RPBE//rev-vdW-DF2 predicts that the reaction Rh(CH$_2$CHCHCH$_2$)* + O* → Rh* + CH$_2$CHCH(CH$_2$)O* on Rh(100) (remark: this method puts whole depositions too far uphill) has a ΔE$_{rxn}$ (species adsorbed separately) of 0.75 eV. optB88-vdW//rev-vdW-DF2 predicts that the reaction CH3N(CH3)CH2CH2NCH3* → CH3N(CH3)CH2CHNCH3* + H* on Al-terminated NiAl(100) (remark: not checked against measurements) has a ΔE$_{rxn}$ (species adsorbed separately) of -0.74 eV.